First-principles data

| compound | symmetry | case | method | change in net spin moment caused by a single vacancy [μB] |
|---|---|---|---|---|
| MgCdZn₂Se₄ | I4̄2m | neutral cadmium monovacancy | r2SCAN+rVV10 | 0.00 |
| hexagonal PtSn | - | neutral tin monovacancy | r2SCAN | 0.00 |